DFT results

We ran r2SCAN on MoSb₂Se (space group P2₁/c) and found that its elastic modulus c11 is 124 GPa, its elastic modulus c12 is 43.2 GPa, its elastic modulus c13 is 14.8 GPa, its elastic modulus c22 is 91.1 GPa, its elastic modulus c23 is 21.4 GPa and its elastic modulus c33 is 77.8 GPa.
When the Mössbauer hyperfine parameters of 121Sb in PdSbAs (space group P2₁3) is calculated with r2SCAN, the isomer shift at Sb nuclei (InSb standard) is -1.13 mm/s, the quadrupolar coupling constant at the Sb nucleus is -3.36 mm/s, the zz component of the Sb electric-field-gradient tensor in its principal axis system is 7.67 ×10²¹ V/m² and the asymmetry parameter of the electric field gradient at Sb is 0.00.
We ran r2SCAN on Au2ZnSn (space group Pmmn) and found that its worst-axis ρ0λ is 13.7 ×10⁻¹⁶ Ω m².
We ran r2SCAN+rVV10 on C15H21NO3 (space group P21) and found that its conduction-band effective mass is 3.00 m_e.
We ran r2SCAN+U on BaGaWO₅ (space group C2/c) and found that its hole eff. mass (c direction) is 1.1 m_e, its hole effective mass along b is 22 m_e and its effective mass of holes normal to the (100) plane is 24 m_e.
When CsCd2Cl5 (space group Cmcm) is calculated with r2SCAN+rVV10, the heat of formation is -1.7 eV per atom.
We ran r2SCAN on VPd₂Pt₉ (space group P4/mmm) and found that its free-carrier plasma frequency is 4.61 eV, its r.m.s. Fermi speed is 3.06 ×10⁵ m/s, its bulk resistivity × electron mean free path is 7.90 ×10⁻¹⁶ Ω m², its ħω_p,min is 3.67 eV, its maximum plasma frequency is 5.02 eV and its ρλ product along the best axis is 6.89 ×10⁻¹⁶ Ω m².
We ran r2SCAN on La₃PdGa₃Ge₂ (space group P6̄2m) and found that its C_abs/V of a small sphere in water (400–700 nm) is 13 μm²/μm³ and its C_abs/V of a small sphere in water (700–1350 nm) is 3.9 μm²/μm³.
When rock-salt PbTe is calculated with r2SCAN+rVV10 shifted to the HSE06 gap, the zero-frequency electronic refractive index is 4.70, the high-frequency dielectric constant is 22.1, the index of refraction n for 589 nm light is 8.18, the direct absorption onset at α = 1 μm⁻¹ is 1.37 eV, the calculated absorption threshold measured from the band-gap energy is 0.22 eV and the direct absorption onset at α = 10 μm⁻¹ is 1.66 eV. In the lab, PbTe (Fm-3m) shows a refractive index of 5.5 (at 10600 nm, 298 K) and an electronic permittivity of 33 (cubic).
When delafossite CuGaO2 (space group R-3m) is calculated with r2SCAN, the average Bader charge of Cu is 0.58 e, the average Bader charge of Ga is 1.99 e and the average Bader charge of O is -1.29 e.
When MgZr2Ir9 (space group P4/mmm) is calculated with r2SCAN, the zz component of the Mg electric-field-gradient tensor in its principal axis system is 0.14 ×10²¹ V/m², the asymmetry parameter of the electric field gradient at Mg is 0.00, the Mg quadrupolar coupling constant CQ (absolute value) is 0.690 MHz, the highest Mg NQR frequency is 0.207 MHz, the zz component of the Zr electric-field-gradient tensor in its principal axis system is -0.52 ×10²¹ V/m² and the asymmetry parameter of the electric field gradient at Zr is 0.00.
We ran r2SCAN+rVV10 on AgBi₂CuSe₄ (space group Pmn2₁) and found that its zz component of the Ag electric-field-gradient tensor in its principal axis system is 5.84 ×10²¹ V/m², its asymmetry parameter of the electric field gradient at Ag is 0.13, its zz component of the Bi electric-field-gradient tensor in its principal axis system is -16.4 ×10²¹ V/m², its asymmetry parameter of the electric field gradient at Bi is 0.14, its Bi quadrupolar coupling constant CQ (absolute value) is 167 MHz and its highest Bi NQR frequency is 27.8 MHz.
When ordered Sr₀.₅Ca₀.₅Al₂O₄ (space group Imm2) is calculated with r2SCAN, the elastic modulus c11 is 166 GPa, the elastic modulus c12 is 54.0 GPa, the elastic modulus c13 is 44.5 GPa, the elastic modulus c22 is 195 GPa, the elastic modulus c23 is 75.7 GPa and the elastic modulus c33 is 169 GPa.
We ran r2SCAN on Sc₃Au₃Sb₄ (space group I4̄3d) and found that its n(Sc 3d) per atom summed over filled states is 1.8, its DOS-weighted average of E − E_VBM over occupied Sc 3d states is -1.93 eV, its n(Au 5d) per atom summed over filled states is 9.6, its DOS-weighted average of E − E_VBM over occupied Au 5d states is -5.38 eV, its n(Sb 5s) per atom summed over filled states is 1.7 and its DOS-weighted average of E − E_VBM over occupied Sb 5s states is -9.28 eV.
When Li₃PaZr₂Se₆ (space group C2/m) is calculated with r2SCAN, the calculated band-gap energy (incl. SOC) is 0.00 eV.
We ran r2SCAN on Co₂Pt (space group Cm) and found that its orbital-resolved DOS at EF for Co 3d (eV⁻¹ per Co atom) is 0.87 and its orbital-resolved DOS at EF for Pt 5d (eV⁻¹ per Pt atom) is 0.34.